r2SCAN with spin–orbit coupling gives electrons in AgInP2Se6 (P-31c) (remark: The undoped crystal's own electrons and holes change the coefficient by 10 μV/K or more up to 10¹⁸ per cm³ at 900 K, and the second set's often at heavier doping and lower temperature too. Those values hang on the gap, and on giving electrons and holes the same relaxation time. r2SCAN usually makes a gap too narrow. HSE06 gives these bands a gap of 1.42 eV) a Seebeck coefficient at 300 K (doping 1e+18 per cm³) of -302 μV/K, a Seebeck coefficient at 300 K (doping 1e+19 per cm³) of -127 μV/K and a Seebeck coefficient at 300 K (doping 1e+20 per cm³) of -36 μV/K.
HSE06 with spin–orbit coupling gives holes in Al10Si2O19 (Pm) (remark: The holes are so heavy that they may hop rather than move in bands, which the calculation assumes) a Seebeck coefficient at 300 K (doping 1e+18 per cm³) of 774 μV/K, a Seebeck coefficient at 300 K (doping 1e+19 per cm³) of 576 μV/K, a Seebeck coefficient at 300 K (doping 1e+20 per cm³) of 377 μV/K and a Seebeck coefficient at 300 K (doping 1e+21 per cm³) of 169 μV/K.
r2SCAN with spin–orbit coupling gives positive charge carriers (holes) in Be₂Rb₂Si₂O₇ (Pnn2, orthorhombic) a Seebeck coefficient at 300 K (doping 1e+18 per cm³) of 659 μV/K, a Seebeck coefficient at 300 K (doping 1e+19 per cm³) of 461 μV/K, a Seebeck coefficient at 300 K (doping 1e+20 per cm³) of 267 μV/K and a Seebeck coefficient at 300 K (doping 1e+21 per cm³) of 105 μV/K.
HSE06 with spin–orbit coupling gives positive charge carriers (holes) in MgCa₃Se₄ (P4/mmm, tetragonal) a Seebeck coefficient at 300 K (doping 1e+18 per cm³) of 474 μV/K, a Seebeck coefficient at 300 K (doping 1e+19 per cm³) of 284 μV/K, a Seebeck coefficient at 300 K (doping 1e+20 per cm³) of 121 μV/K and a Seebeck coefficient at 300 K (doping 1e+21 per cm³) of 24 μV/K.
HSE06 with spin–orbit coupling predicts that electron transport in Ga₄CaSrO₈ (Imm2, orthorhombic) has a Seebeck coefficient at 300 K (doping 1e+18 per cm³) of -365 μV/K, a Seebeck coefficient at 300 K (doping 1e+19 per cm³) of -178 μV/K and a Seebeck coefficient at 300 K (doping 1e+20 per cm³) of -52 μV/K.
r2SCAN with spin–orbit coupling predicts that holes in orthorhombic SiAs2 (Pbam) (remark: The undoped crystal's own electrons and holes change the coefficient by 10 μV/K or more up to 10¹⁸ per cm³ at 900 K, and the second set's often at heavier doping and lower temperature too. Those values hang on the gap, and on giving electrons and holes the same relaxation time. r2SCAN usually makes a gap too narrow. HSE06 gives these bands a gap of 1.50 eV) has a Seebeck coefficient at 300 K (doping 1e+18 per cm³) of 428 μV/K, a Seebeck coefficient at 300 K (doping 1e+19 per cm³) of 238 μV/K, a Seebeck coefficient at 300 K (doping 1e+20 per cm³) of 97 μV/K and a Seebeck coefficient at 300 K (doping 1e+21 per cm³) of 27 μV/K.
HSE06 with spin–orbit coupling predicts that electrons in Ba4SeS3 (Cmmm) has a Seebeck coefficient at 300 K (doping 1e+18 per cm³) of -499 μV/K, a Seebeck coefficient at 300 K (doping 1e+19 per cm³) of -303 μV/K, a Seebeck coefficient at 300 K (doping 1e+20 per cm³) of -127 μV/K and a Seebeck coefficient at 300 K (doping 1e+21 per cm³) of -31 μV/K.
HSE06 gives holes in Ru2Ge3 (Pbcn) a Seebeck coefficient at 300 K (doping 1e+18 per cm³) of 321 μV/K, a Seebeck coefficient at 300 K (doping 1e+19 per cm³) of 141 μV/K and a Seebeck coefficient at 300 K (doping 1e+20 per cm³) of 43 μV/K.